Computed values

| formula | symmetry | system | functional | remark | result |
|---|---|---|---|---|---|
| NbC | P-6m2 | +1.6% uniaxial strain along [0001] | r2SCAN | - | density of states within about 0.2 eV of the Fermi level 0.799 states/eV per atom; mean Fermi velocity 3.721 10⁵ m/s; energy relative to the unstrained cell 5.382 meV/atom; uniaxial stress, positive in tension 9.891 GPa |
| RuTeSe | P2/m | - | PET-OMat-S (machine-learned potential) | - | shear modulus (Hill average) 67.46 GPa; Young's modulus (Hill average) 169.2 GPa; Poisson's ratio (Hill average) 0.254; longitudinal speed of sound in a polycrystal 5.052 km/s; transverse speed of sound in a polycrystal 2.900 km/s; elastic Debye temperature 346.4 K |
| cubic Al₂RuTi | F4̄3m, #216 | +2.25% (111) biaxial strain | HSE06 | - | calculated smallest direct gap 0.788 eV; hole mass (harmonic mean over directions) 0.528 m_e; energy relative to the unstrained cell 15.77 meV/atom; mean in-plane stress, positive in tension 8.095 GPa |
| cubic Sc₄P₃Bi | Pm3̄m, #221 | - | PBEsol | - | volume 20.2 Å³ per atom |
| monoclinic NiCo₂MoSi₅ | Cm, #8 | - | MACE-MPA-0 (machine-learned potential) | - | energy of formation -0.34 eV per atom |
| LiSb3O4Br2 | Amm2 | on the lattice of LiSb3O4Cl2 | PBEsol+D3(BJ) | - | calculated smallest direct gap 2.454 eV |
| tetragonal AgRhMg₅ | P4/mmm, #123 | - | r²SCAN+SOC | - | density of states within about 0.2 eV of the Fermi level 0.393 states/eV per atom |
| Ca2LaCuSe4 | Cmmm | - | mTASK | - | calculated smallest direct gap 2.180 eV |
| orthorhombic PtNiCo₂W₂Ti₂ | Cmmm, #65 | - | mBEEF | doubtful: it includes the strain energy of another functional's geometry | energy of formation -0.22 eV per atom |
| hexagonal SrHOF | P6₃mc, #186 | +1.5% shear, axes [11̄00] and [112̄0] | HSE06 | - | mean electron mass 0.50 electron masses |
| InLaAu2Zn2 | C2/m | - | HSE06 | - | energy of formation -0.52 eV per atom |
| Ca2CdO3 | C2/m | - | HSE06 | - | calculated band gap 3.89 eV |
| TiRuAl5 | P4/mmm | -1% biaxial strain in the (001) plane | r2SCAN | - | lattice constant a 4.073 Å; lattice constant c 6.670 Å; density 4.261 g/cm³; mean distance to the nearest neighbour 2.565 Å; shortest distance from Ru to its first shell of neighbours 2.463 Å; longest distance from Ru to its first shell of neighbours 2.463 Å |
| orthorhombic In₂Co | Fddd, #70 | 10 GPa | LDA | - | density of states within about 0.4 eV of the Fermi level 0.872 states/eV per atom |
| NiAgCu2 | P2/m | - | r2SCAN | - | volume 12.7 Å³ per atom |
| orthorhombic AuNaRbBr₄ | Pmmm, #47 | - | r2SCAN | - | density 4.463 g/cm³; mean distance to the nearest neighbour 2.801 Å; lattice constant a 4.107 Å; lattice constant b 7.271 Å; lattice constant c 7.788 Å; mean distance from the Na site to its 8 nearest neighbours 3.229 Å |